Calculated properties

With r2SCAN+rVV10, we obtain for Zn₃Se₂Br₂ (space group P4̄m2) a maximum eigenvalue of the hole effective-mass tensor of 3.31 m₀, a splitting between the top two valence bands at the VBM of 0.00 eV, a smallest splitting between the lowest and next conduction bands near the conduction band minimum of 1.36 eV, a minimum splitting between the top two valence bands near the VBM of 0.00 eV and an average in-plane electron effective mass of 0.20 m₀.

Calculations on NaTi2N3 (space group Cmcm) with r²SCAN yield a maximum eigenvalue of the hole effective-mass tensor of 8.47 m₀, a splitting between the top two valence bands at the VBM of 0.66 eV, a smallest splitting between the lowest and next conduction bands near the conduction band minimum of 1.46 eV, a minimum splitting between the top two valence bands near the VBM of 0.56 eV and an average effective mass of the heavier carrier of 0.20 m₀.